Simulation summary

crystal & symmetry & theory & result \\
\hline
Ti$_{2}$NbPd$_{8}$ & C2/m, monoclinic & r2SCAN & titanium 3d occupation number per atom 2.7; E$_{F}$-referenced center of mass of the occupied Ti 3d partial DOS -2.50 eV; niobium 4d occupation number per atom 4.0; E$_{F}$-referenced center of mass of the occupied Nb 4d partial DOS -2.87 eV; palladium 4d occupation number per atom 9.2; E$_{F}$-referenced center of mass of the occupied Pd 4d partial DOS -3.41 eV \\
Y$_{4}$GaSnN & Cmcm, orthorhombic & r2SCAN & ρλ along the worst axis 177 ×10⁻¹⁶ Ω m² \\